Simulation summary

Formula; Space group; System; Method; Remark; Result
BaYB12; Fm-3m; K substituting for Ba, 1 in 4; OFR2; -; density of states within about 0.4 eV of the Fermi energy 0.066 states/eV per atom
Ca8Pd6Sr; R-3; -; SCAN+rVV10; -; density of states within about 0.4 eV of the Fermi energy 0.428 states/eV per atom
InRhZnZr; F-43m; tungsten substitutional on zirconium (WZr), 1 in 8; hybrid DFT (HSE06); -; density of states within about 0.4 eV of the Fermi energy 0.185 states/eV per atom
VFeRh14; P4/mmm; Au substituting for Rh (site 4 of 5), 1 in 28; BEEF-vdW; -; "density of states within about 0.4 eV of the Fermi energy 1.228 states/eV per atom; spin polarization near E_F 1.98 %; net magnetic moment of the simulation cell (spin only) 6.901 Bohr magnetons; maximum local spin moment 2.939 Bohr magnetons"
Ge2SSe3Y6; P-1; neutral yttrium vacancy (VY) (next to 3 Ge and 3 Se), 36-atom cell; hybrid DFT (HSE06); -; density of states within about 0.4 eV of the Fermi energy 0.196 states/eV per atom
AlFe9Ga2; P-3m1; -; HSE03; -; "density of states within about 0.4 eV of the Fermi energy 0.504 states/eV per atom; spin polarization near E_F -47.38 %; maximum local spin moment 3.038 Bohr magnetons; E_mix (ref. Fe3Ga and Fe3Al, both Pm-3m) 0.568 meV per atom"
Mo2VSe6; Cm; -; rVV10; -; "density of states within about 0.4 eV of the Fermi energy 0.411 states/eV per atom; spin polarization near E_F -9.81 %; maximum local spin moment 0.496 Bohr magnetons"
Br2IZr; Cmcm; -; r2SCAN-L; -; density of states within about 0.4 eV of the Fermi energy 0.616 states/eV per atom
CsCl-type cobalt monosilicide; Pm-3m; tantalum substitutional on cobalt (TaCo), 1 in 16; r2SCAN+rVV10; -; "density of states within about 0.4 eV of the Fermi energy 0.276 states/eV per atom; spin polarization near E_F -3.34 %; net magnetic moment of the simulation cell (spin only) 11.92 Bohr magnetons; maximum local spin moment 0.969 Bohr magnetons"
CuGaMg6; Amm2; -; DFT-LDA; -; density of states within about 0.4 eV of the Fermi energy 0.328 states/eV per atom
Ni7PdSb4Zr4; Pm; middle pair; DFT (PBEsol); -; "density of states within about 0.4 eV of the Fermi energy 0.605 states/eV per atom; energy change ΔE on forming the pair from isolated defects -0.034 eV"
CuPdPt2Sc4; R-3m; neutral palladium vacancy (VPd), 32-atom cell; hybrid DFT (HSE06); -; density of states within about 0.4 eV of the Fermi energy 0.513 states/eV per atom
HfNb2C3; P-3m1; -; v2-sregTM; -; density of states within about 0.4 eV of the Fermi energy 0.303 states/eV per atom
S2Se6SnTiZr2; P1; -; DFT-LDA; -; density of states within about 0.4 eV of the Fermi energy 0.241 states/eV per atom
AlAuMoTi; Pmmm; hafnium substitutional on titanium (HfTi), 1 in 8; SCAN+rVV10; -; density of states within about 0.4 eV of the Fermi energy 0.622 states/eV per atom
AuC3V4; P63/mmc; nickel substitutional on gold (Ni_Au), 12.5% Ni; MS-B86bl; -; density of states within about 0.4 eV of the Fermi energy 0.574 states/eV per atom
ordered Sn0.4375Ge0.375Si0.1875; P3m1; aluminum substitutional on tin (AlSn) (site 5 of 7), 1 in 21; DFT-LDA; -; density of states within about 0.4 eV of the Fermi energy 0.133 states/eV per atom
AuFe2Hf5; I4/mcm; neutral hafnium vacancy (VHf) (14-fold site), 32-atom cell; rev-vdW-DF2; -; density of states within about 0.4 eV of the Fermi energy 0.884 states/eV per atom
WFe2Pt3; P4/mmm; -; DFT (PBEsol); -; "density of states within about 0.4 eV of the Fermi energy 0.737 states/eV per atom; spin polarization near E_F -24.25 %; maximum local spin moment 2.891 Bohr magnetons"
Ca3Mg7Zn2; C2/m; neutral magnesium vacancy (VMg) (6-fold site), 36-atom cell; hybrid DFT (HSE06); -; density of states within about 0.4 eV of the Fermi energy 0.497 states/eV per atom
AlBaCaCu; R3m; nickel substitutional on aluminum (NiAl), 1 in 7; DFT (r2SCAN); -; density of states within about 0.4 eV of the Fermi energy 0.835 states/eV per atom
AgBaGa6; P4/mmm; neutral barium vacancy (VBa), 32-atom cell; DFT (PBEsol); doubtful: the average over energy may be far from the value at the Fermi level itself, and can even change the other way; density of states within about 0.4 eV of the Fermi energy 0.312 states/eV per atom
WMoGeSi3; Cmcm; Ga substituting for Ge, 16.7% Ga; hybrid DFT (HSE06); -; density of states within about 0.4 eV of the Fermi energy 0.144 states/eV per atom
AuInSn; P42/mmc; germanium substitutional on tin (GeSn), 25% Ge; DFT (r2SCAN); -; density of states within about 0.4 eV of the Fermi energy 0.342 states/eV per atom
V4GaC3; P63/mmc; S substituting for C (site 1 of 2), 16.7% S; v2-sregTM; -; density of states within about 0.4 eV of the Fermi energy 0.579 states/eV per atom
ordered W0.5Mo0.5Ru3; P-3m1; neutral molybdenum antisite on the tungsten site (MoW), 48-atom cell; DFT (r2SCAN); -; density of states within about 0.4 eV of the Fermi energy 0.974 states/eV per atom
BaCa2Mg2In2; R-3m; Ge substituting for In, 1 in 8; r2SCAN+SOC; -; density of states within about 0.4 eV of the Fermi energy 0.460 states/eV per atom
HfNb6Ta; Amm2; manganese substitutional on tantalum (MnTa), 25% Mn; rev-vdW-DF2; -; density of states within about 0.4 eV of the Fermi energy 1.337 states/eV per atom
Fe3PtNi8; P2/m; neutral Fe-on-Ni antisite (site 4 of 5), 24-atom cell; DFT (PBEsol); -; "density of states within about 0.4 eV of the Fermi energy 0.874 states/eV per atom; spin polarization near E_F -54.30 %; net magnetic moment of the simulation cell (spin only) 29.91 Bohr magnetons; maximum local spin moment 2.900 Bohr magnetons"
Pb2Pd; I4/mcm; -; DFT (r2SCAN); -; "density of states within about 0.4 eV of the Fermi energy 0.450 states/eV per atom; shear modulus (VRH average) 18.98 GPa; Young's modulus E in the Hill approximation 52.45 GPa; elastic stiffness constant C11 110.7 GPa; elastic stiffness constant C12 58.94 GPa; elastic stiffness constant C13 56.03 GPa"
spinel Mg2O4V; -; scandium substitutional on vanadium (Sc_V), 1 in 4; DFT (r2SCAN); -; "density of states within about 0.4 eV of the Fermi energy 0.242 states/eV per atom; spin polarization near E_F 89.45 %; net magnetic moment of the simulation cell (spin only) 1.999 Bohr magnetons; maximum local spin moment 0.968 Bohr magnetons"
Ni3RuSi8; Fmmm; arsenic substitutional on silicon (AsSi), 1 in 16; DFT (r2SCAN); -; density of states within about 0.4 eV of the Fermi energy 0.200 states/eV per atom